Simulation summary

MgZnTe2 (P-4m2), temperature: 300
functional: Boltzmann equation in PET-MAD, on a structure that the potential relaxed and DFT didn't
ratio of coherences' conductivity κ_C to total lattice thermal conductivity at 300 K (Boltzmann equation, machine-learned force field): 0.27 %
relative contribution of four-phonon processes to the scattering of heat-carrying modes at 300 K, from the Boltzmann transport equation with a machine-learned potential: 20.5 %
κ-weighted median phonon MFP (MLIP, BTE, 300 K): 295.2 nm
MLIP lattice thermal conductivity in the a direction at 300 K from the phonon BTE: 15.68 W/(m·K)
κ_L along b at 300 K (BTE, MLIP): 15.68 W/(m·K)
phonon thermal conductivity along the c axis at 300 K from the BTE with an ML potential: 12.84 W/(m·K)

Na2TaNbO4 (Pmma)
functional: r²SCAN
κ_L along the highest-κ direction at 300 K (r2SCAN, BTE): 41.93 W/(m·K)